Simulation summary

- cubic In5LiSe8 (P4_332): r2SCAN+rVV10 shear modulus of elasticity 20 GPa, Young's modulus 55 GPa
- tetragonal ZnBaSbF (P4/nmm): r2SCAN+rVV10 shear modulus of elasticity 21 GPa, Young's modulus 55 GPa
- hexagonal InSc4N3 (P6_3/mmc): r2SCAN shear modulus of elasticity 105 GPa, Young's modulus 252 GPa
- rhombohedral silver niobate (AgNbO3) (R3c): PBEsol shear modulus of elasticity 33 GPa, Young's modulus 91 GPa